## amorphous SiO2 with a surface OH density of 4.1 nm⁻², C atom (in a molecule with no bond to the surface; bonded to H and 2 C) of intact adsorbed hexafluoroacetylacetone (enol), at a coverage of 0.69/nm²
PBEsol ΔSCF on r2SCAN+rVV10 geometries results
remark: not checked against measurements; one small patch, and a learned potential made the glass; the surface is metastable, as it has a lower form
ΔBE(C 1s) vs. C bonded to H and 2 C in Hhfac(g): -0.69 eV

## clean Ru(0001) surface, C atom (in C2H6In; bonded to 3 H and In; one of 2 alike) of the adsorbed product of the step InMe3 → InMe2* + Me*, at a coverage of 0.99/nm²
PBEsol ΔSCF on r2SCAN+rVV10 geometries results
remark: not checked against measurements; the product may have lower forms
ΔBE(C 1s) vs. C bonded to 3 H and In in InMe3(g) (adsorbate-free surface work function added): -1.39 eV

## F-terminated Si(100)-(2×1) (one F per dimer atom), C atom (bonded to 3 H and N; one of 2 alike) of intact adsorbed SiMe3(NMe2), at a coverage of 0.85/nm²
HSE06 ΔSCF on r2SCAN+rVV10 geometries results
remark: not checked against measurements
C 1s CLS (reference: C bonded to 3 H and 1 N in gaseous TMSDMA): 0.98 eV

## pristine TiN(100), C atom (in CH3O2S; bonded to 3 H and S) of reacted MeSO3H (split into CH3O2S (on Ti) and OH (on Ti)), at a coverage of 0.86/nm²
RPBE ΔSCF on r2SCAN+rVV10 geometries results
remark: not checked against measurements; other products may be lower; the hole is probably overscreened in this small cell
core-level C 1s binding-energy shift (relative to C bonded to 3 H and S in gaseous MeSO3H, after adding the adsorbate-free surface's work function): -3.43 eV

## amorphous HfO2 with a surface OH density of 6.7 nm⁻², C atom (bonded to 2 C and S) of intact adsorbed PhSH, at a coverage of 0.84/nm²
PBEsol ΔSCF on r2SCAN+rVV10 geometries results
remark: not checked against measurements; one small patch, and a learned potential made the glass
core-level C 1s binding-energy shift (relative to C bonded to 2 C and S in gaseous PhSH): -0.75 eV

## half-monolayer (2×1) phase of O in triply coordinated sites on Mo(110), C atom (bonded to F and 2 C; one of 2 alike) of intact adsorbed hexafluorobutadiene, at a coverage of 0.89/nm²
PBEsol ΔSCF on r2SCAN+rVV10 geometries results
remark: not checked against measurements; a bond of the surface opens
core-level C 1s binding-energy shift (relative to C bonded to 2 C and F in gaseous C4F6, after adding the adsorbate-free surface's work function): -2.67 eV

## clean (0001) face of Al2O3 in the alpha phase, C atom (in C5HF6O2; bonded to H and 2 C) of reacted hexafluoroacetylacetone (enol) (split into C5HF6O2 (on Al) and H (on O)), at a coverage of 0.73/nm²
PBEsol ΔSCF on r2SCAN+rVV10 geometries results
remark: not checked against measurements; other products may be lower; less sure, as electrons probably drifted into a level that the hole pulls down
ΔBE(C 1s) vs. C bonded to H and 2 C in Hhfac(g): -0.96 eV

## Ir(111), with a quarter layer of O in fcc hollows (2×2), C atom (in C3H5O; bonded to 3 H and C) of reacted EtCOOH (split into C3H5O (on Ir and O) and OH (on Ir)), coverage 0.98 per nm²
RPBE ΔSCF on r2SCAN+rVV10 geometries results
remark: not checked against measurements; other products may be lower; the hole is probably overscreened in this small cell
C 1s XPS chemical shift from C bound to 3 H and one C in gas-phase CH3CH2COOH, with the work function of the surface before adsorption added: -0.79 eV

## adsorbate-free CoSi2(111) cut to expose an intact Si-Co-Si sandwich layer, C atom (in C4F5; bonded to F and 2 C) of reacted hexafluorobutadiene (split into C4F5 (on Co and Si) and F (on Si)), at a coverage of 0.91/nm²
r2SCAN ΔSCF on r2SCAN+rVV10 geometries results
remark: not checked against measurements; other products may be lower
core-level C 1s binding-energy shift (relative to C bonded to 2 C and F in gaseous C4F6, after adding the adsorbate-free surface's work function): -3.77 eV
initial-state part of the C 1s shift (relative to C bonded to 2 C and F in gaseous C4F6, after adding the adsorbate-free surface's work function): -0.51 eV
final-state (screening) part of the C 1s shift (relative to C bonded to 2 C and F in gaseous C4F6, after adding the adsorbate-free surface's work function): -3.26 eV

## pristine RuAl(110), C atom (bonded to 2 H and C, and to Ru of the surface) of intact adsorbed C2H4, at a coverage of 1.00/nm²
r2SCAN ΔSCF on r2SCAN+rVV10 geometries results
remark: not checked against measurements
ΔBE(C 1s) vs. C bonded to 2 H and C in C2H4(g) after adding Φ of the adsorbate-free surface: -2.57 eV
C 1s BE shift due to initial-state effects (reference: C attached to 2 H and one other C in an isolated C2H4 molecule, after addition of the work function of the surface without adsorbate): 0.95 eV
core-hole relaxation part of the work-function-corrected ΔE_B(C 1s) w.r.t. C attached to 2 H and C in gas-phase C2H4 (adsorbate-free surface's φ added): -3.52 eV